Calculated properties

formula, symmetry, system, functional, remark, result
hexagonal CSi, P6_3mc, "aluminum occupying the silicon site at a triple Shockley fault with (5,3) stacking on the (0001) plane, 4H polytype, Zhdanov numbers counted towards the Si face, charge -1", PBEsol on rescaled r2SCAN geometries (VASP), not checked against measurements; uncertain by about 0.01 eV from the potential step across the fault, "segregation energy (on the site nearest the fault plane, negative if bound, from the bulk's hexagonal site, from the side of the polar fault on which the guest's energy is lower) 0.137 eV; segregation energy (on the lowest site near the fault, negative if bound, from the bulk's hexagonal site, from the side of the polar fault on which the guest's energy is lower) 0.068 eV"
otherwise clean (2×1)-Si(001) with a lone Sb atom right below the active site, -, "reaction H* + H* → H2(g) (recombinative desorption) at the two atoms of one dimer (Si-H and Si-H), 2.36 nm² cell", transition-state theory on r2SCAN+rVV10, this method missed its lab check on barriers; a lower path may exist, log10 of the rate constant in s⁻¹ at 400 °C -5.5; log10 of the rate constant in s⁻¹ at 600 °C -1.2; log10 of the rate constant in s⁻¹ at 800 °C 1.6; log10 of the rate constant in s⁻¹ at 1000 °C 3.5
gas-phase reaction AsH2Et → AsH3 + C2H4, -, -, transition-state theory on PBE0-D3(BJ), not checked against measurements, log10 of the high-pressure-limit unimolecular rate constant k∞ in s⁻¹ at 200 °C -15.1; log10 of the high-pressure-limit unimolecular rate constant k∞ in s⁻¹ at 300 °C -10.1; log10 of the high-pressure-limit unimolecular rate constant k∞ in s⁻¹ at 400 °C -6.5
nitrogen vacancy near the interface of silicon (001) with Si2N2O, -, "4.6 Å into the amorphous Si2N2O from interface 2, at a site bonded to 3 Si", hybrid DFT (HSE06), one site in one model, "net spin magnetic moment in charge state 0 1 Bohr magnetons; nearest Si–Si spacing across the vacancy for q = 0 2.24 Å; Hirshfeld spin moment of the Si atom carrying the most spin, charge state 0 0.50 Bohr magnetons"
non-crystalline Ga-Zn oxide of metal composition Ga:Zn = 5:1, -, "O atom (bonded to 3 Ga; 2.40 Å from the defect) at interstitial H (charge -1; as H on metal; nearest metals Ga at 1.5 Å, Ga at 2.0 Å, Ga at 3.2 Å, Zn at 3.3 Å and Ga at 3.6 Å)", DFT (r2SCAN), such values missed their lab check; a learned potential made the glass; usually not the lowest form at this charge; includes a lasting rearrangement of the glass, ¹⁷O C_Q 5.98 MHz; electric-field-gradient (EFG) asymmetry η 0.24
"slab model of the orthorhombic Pca21 HfO2 (001) surface (free-standing, 6 cation layers)", -, "polar axis c, 1×2 cell, with 2 × (OH⁻ added on the positive face and H⁺ added on the negative face), doped with 1 Ba for Hf and 1 O vacancy per 52 Å² cell, dopants in the outermost cation layer at the polarization's positive face", one-shot HSE06 on r2SCAN+rVV10 orbitals and geometries, not checked against measurements, solution energy (taking up rock-salt BaO and giving off monoclinic HfO2) -1.886 eV per Ba
reaction Ir(MeCp)(chd)* + O* → Ir(cyclo[C(CH2)CHCHCHCH])(chd)* + OH* on Ir(111) precovered with 7.4 O per nm², -, "1.61 nm² cell, chd: 1,3-cyclohexadiene", optB88-vdW//rev-vdW-DF2, the same calculation in rev-vdW-DF2 missed its lab check on clean surfaces' barriers; an adsorbed state may be short-lived, activation energy E_a (reference: reactants adsorbed separately) 1.06 eV
Pca2₁ ZrO2 with Sc on 12.5% and Ta on 12.5% of the cation sites, -, "stress-free, one quasi-random Zr24Sc4Ta4O64 cell, uniform polarization reversal with the polar and spacer layers swapping roles", r2SCAN+rVV10, not checked against measurements, "energy of the switched state referenced to the as-built state, dopants staying on the same sites 2.1 meV per formula unit; P_s along c (ΔP/2) 54.1 μC cm⁻²"
F on O's site in amorphous In-Ga-Zn oxide (In:Ga:Zn = 3:1:2), -, "Fermi level at the conduction band minimum, against ½F2 and ½O2", HSE06 (relaxed in HSE06), a learned potential made the glass; not checked against measurements; some sites trap no further electrons, "standard deviation of the formation energy over sites, charge state +1 0.37 eV"
the gas-phase dissociative ionization e⁻ + Zr(OMe)4 → Zr(OMe)3⁺ + OCH3 + 2 e⁻, -, -, B2GP-PLYP-D3(BJ)//ωB97X-D3(BJ), not checked against measurements, thermodynamic threshold (T = 0 K) 10.73 eV
non-crystalline SiO2, -, one HCl molecule, transition-state theory on rev-vdW-DF2 on r2SCAN+rVV10 geometries, not checked against measurements; a learned potential made the glass; uncertain by an order of magnitude or more; a real film may be far more permeable, "log10 P (P in mol m⁻¹ s⁻¹ Pa⁻¹, dilute gas, 200 °C, median of 5 cells) -30.0; log10 P (P in mol m⁻¹ s⁻¹ Pa⁻¹, dilute gas, 400 °C, median of 5 cells) -25.6; log10 P (P in mol m⁻¹ s⁻¹ Pa⁻¹, dilute gas, 900 °C, median of 5 cells) -21.0"
pair of neutral Y and Ba atoms in vacuum, -, "lowest electronic state found, relative to the separate atoms", scalar-relativistic CCSD(T), not checked against measurements, V(r = 2.8 Å) 0.357 eV
the gas-phase dissociative electron attachment e⁻ + TeI4 → TeI3 + I⁻, -, -, B2GP-PLYP-D3(BJ)//ωB97X-D3(BJ), not checked against measurements, thermodynamic threshold (T = 0 K) -1.77 eV
hexagonal La2O3, P-3m1, "substitutional C on the O site, charge -1, spin 1/2, on the O site with 6 La at a mean 2.73 Å, about D3d symmetry, nucleus: O with 4 La at 2.35 to 2.48 Å, 4.6 Å from the atom with the most spin, mean of 6 alike", r2SCAN on HSE06 geometries, -, e²qQ/h for ¹⁷O -0.52 MHz; Voronoi spin population of the atom -0.001 electrons
CH2CCH adsorbed at the (011) face of IrSi with Si termination (axis convention b < a < c), -, -, rev-vdW-DF2, this method missed its lab check, formation energy ΔE_f with respect to gaseous CH4 and H2 3.47 eV
amorphous InGaZnO_x (In/Ga/Zn molar ratio 4/2/3), -, "O atom (bonded to 1 Ga and 2 Zn; 3.98 Å from the defect) at interstitial H (charge -1; as a hydroxyl; nearest metals Zn at 2.5 Å, Zn at 2.5 Å, In at 2.6 Å, In at 2.9 Å and In at 3.0 Å)", HSE06 on r2SCAN geometries, "such values missed their lab check; a learned potential made the glass; it may ionize in a larger cell; metals trap two of the electrons, and in HSE06 such forms are almost never as stable as charge +1", ¹⁷O C_Q 5.10 MHz
amorphous In2O3 (a-In2O3), -, "In atom (neighbours O at 2.06, 2.11, 2.14 and 2.17 Å; H at 1.88 Å; nearest metal In at 3.17 Å; 1.88 Å from the defect) at an O vacancy holding two H (charge +2; as one H on metal and a hydroxyl; the missing O was bonded to 4 In; nearest metals In at 2.1 Å, In at 2.5 Å, In at 2.8 Å, In at 2.9 Å and In at 3.5 Å)", DFT (r2SCAN), "not checked against measurements; a learned potential made the glass; without the cell's charged background, about 0.2 eV higher per unit of positive charge; with the core hole its sign may differ", "In 1s binding energy shift in the initial-state approximation, relative to the In mean in the pristine film 0.49 eV; initial-state contribution to the In 1s binding energy shift, referenced to the same atom with no defect present -0.05 eV"
gaseous SnS, -, name: tin monosulfide, B2GP-PLYP-D3(BJ)//ωB97X-D3(BJ), not checked against measurements, vertical ionization potential 9.48 eV; adiabatic ionization potential 9.17 eV; vertical electron affinity EA_v 0.73 eV; electron affinity (adiabatic) 0.88 eV; vertical detachment energy (VDE) of the anion 0.90 eV
"SiBr2N(CH3)2(ads) on HfSi(210) (Si-term., b < c < a)", -, -, rev-vdW-DF2, "a bond is so stretched that an adsorbate may be little more than its pieces; some starts fell apart, so it may be short-lived", "shortest interfacial N–Hf bond, adsorbate N to surface Hf 2.47 Å; d_min(Si_ads-Si_surf) 2.39 Å; shortest interfacial Si–Hf bond, adsorbate Si to surface Hf 3.26 Å; shortest interfacial Br–Hf bond, adsorbate Br to surface Hf 2.60 Å; C–N bond distance in the adsorbate 1.49 Å; N–Si bond distance in the adsorbate 1.89 Å"
HfF4(100), -, "reaction Hf(NMe2)* + F* + Ga(NMe2)3(g) → Hf(NMe2)2* + GaF(NMe2)2(g) at a top Hf atom (originally bonded to 6 F), 1.52 nm² cell", r2SCAN+rVV10, not checked against measurements; a state may be metastable, reaction energy of ligand uptake 0.26 eV
(100) silicon with a 2×1 dimer reconstruction and every dimer atom singly H-terminated, -, "etch step F2(g) → F (on a further Si and a further Si) + F (on a further Si), with the surface's Si-Si and Si-Si parted (the first reaction of F2 near the Si-O back bond of (*O)2(*SiH)SiH; O inserted in two of its back bonds), 1.18 nm² cell", HSE06-D3(BJ)//r2SCAN+rVV10, "its k-points omit Γ, so the gap may be too wide", "computed energy gap E_g of the thin slab with its surface states prior to the reaction 2.23 eV; pre-reaction highest occupied energy level of the slab with respect to vacuum -5.53 eV; lowest unoccupied level of the slab relative to the vacuum level before reaction -3.29 eV; computed post-reaction thin-slab bandgap (products adsorbed, surface states included) 1.46 eV"
elementary step TaCl5(ads) + H(ads) → TaCl4(ads) + HCl(ads) on the Al-terminated (110) surface of Al3Ta, -, -, optB88-vdW//rev-vdW-DF2, "the same calculation in rev-vdW-DF2 missed its lab check; only an estimate, as no saddle converged", activation energy E_a (reference: reactants adsorbed separately) 0.82 eV
amorphous InGaZnO_x (In/Ga/Zn molar ratio 2/3/1), -, "O atom (neighbours Ga at 1.91 Å (which has 3 O), Zn at 1.99 Å (4 O), In at 2.09 Å (5 O), Zn at 2.10 Å (5 O); 2.51 Å from the defect) at an O vacancy (charge +1; the missing O was bonded to 1 In and 2 Ga; nearest metals Ga at 1.8 Å, Ga at 2.0 Å, In at 2.3 Å, Ga at 3.4 Å and Zn at 3.6 Å)", DFT (r2SCAN), not checked against measurements; a learned potential made the glass; this form is never the stable one in HSE06, ¹⁷O isotropic hyperfine coupling constant -87.0 MHz; principal ¹⁷O HFCC (smallest in magnitude) -74.0 MHz; intermediate-magnitude principal value of the ¹⁷O hyperfine tensor -74.0 MHz; principal value of A(¹⁷O) with the largest magnitude -114 MHz
"freestanding (111)-oriented film of cubic ZrO2 (P-43m, 4 cation layers thick)", -, "bare, held to its symmetry", HSE06 on r2SCAN+rVV10 geometries, not checked against measurements; keeps its phase only while its symmetry is held; the k-mesh can miss a band edge, "electron affinity (EA) from the bulk conduction band minimum, higher-vacuum-level face 2.55 eV; electron affinity from the bulk CBM at the surface with the lower vacuum level 2.49 eV"
cluster of 6 Ir atoms on the bare RuO2(110) surface, -, "lowest form found, unreacted with the surface", r2SCAN+rVV10, this method missed its lab check; the slab's magnetism may be an artefact, "excess energy per atom relative to the bulk metal 1.76 eV; binding energy per atom relative to free atoms (positive = bound) 5.82 eV; E_frag (3 + 3 atoms, fragments adsorbed) 4.13 eV"
the gas-phase reaction Al(CH3CH(CH3)O)I2 → AlHI2 + CH3C(CH3)O, -, -, CCSD(T)//PBE0-D3(BJ), not checked against measurements, 298 K enthalpy of reaction 186.1 kJ/mol
bare Co(0001), -, "reaction MoCl5 → MoCl4* + Cl*, 0.84 nm² cell", RPBE//r2SCAN+rVV10, not checked against measurements; its electronic state is in doubt, "reaction energy with the products still adsorbed and the surface annealed, referenced to the separated reactants -2.40 eV"
amorphous InGaZnO_x (In/Ga/Zn molar ratio 5/1/6), -, "In atom (with a share of the trapped electrons; neighbours O at 2.09, 2.12, 2.19 and 2.25 Å; nearest metal Zn at 3.02 Å; 2.27 Å from the defect) at an O vacancy (charge 0; the missing O was bonded to 2 In and 2 Zn; nearest metals Zn at 2.1 Å, In at 2.3 Å, Zn at 2.3 Å, In at 2.5 Å and Zn at 2.9 Å)", DFT (r2SCAN), a learned potential made the glass; it may ionize in a larger cell, n_s(defect) − n_s(no defect) within the same atom's sphere 0.10
tetragonal Mo2N, I4_1/amd, interstitial Ru atom, optB86b-vdW on r2SCAN geometries, "not checked against measurements; the host's order may not be its lowest; the perfect host can distort, which makes this less sure; a lower, rearranged form of the interstitial may be missing; a lower, disordered structure isn't counted", impurity formation energy of Ru with μ_Ru = E_bulk(Ru) 4.92 eV
"hydroxylated α-Al2O3(0001), with 15.3 bridging OH per nm²", -, "surface Al atom (bonded to 5 O; 1.4 Å below the adsorbate-free surface's top heavy atom) beside intact adsorbed SnF4, coverage 0.73 per nm²", HSE06 ΔSCF on r2SCAN+rVV10 geometries, "its lab check passed, but had no case like this; its calibration, in a metal, may not carry over; at best metastable, as a reacted form is lower; a bond of the surface opens", Al 2p3/2 core-electron binding energy (CEBE) from the adsorbate-free substrate's vacuum level on a scale anchored to one measured line 77.89 eV
bismuth-doped SiGe (F-43m) with a dopant concentration of 3.7×10²⁰ atoms/cm³ (1.56% of the germanium replaced), -, "ordered alloy, periodic array of neutral dopants, at the undoped r2SCAN lattice, no spin-orbit coupling", HSE06 on r2SCAN geometries, this method missed its lab check, "computed Δ(E_C − E_V) of the pristine host with the same density n of jellium-compensated electrons -0.015 eV; m*_e,opt of the undoped host at matched carrier density with jellium compensation 0.324 mₑ; intraband plasma frequency of the pure host at equal electron doping with a homogeneous neutralizing background 1.25 eV"
Ru monomer on Mo(110) with a quarter of the first-layer atoms replaced by Sb, -, -, transition-state theory on PBEsol with r2SCAN+rVV10's prefactor, "not checked against measurements; the adatom is partly embedded, or the surface buckles under it; the added element's arrangement is assumed", "rate constant k_hop(25 °C) per path, easiest direction 1.6e-06 s⁻¹; rate constant k_hop(100 °C) per path, easiest direction 0.0070 s⁻¹; rate constant k_hop(250 °C) per path, easiest direction 97 s⁻¹; rate constant k_hop(400 °C) per path, easiest direction 19000 s⁻¹"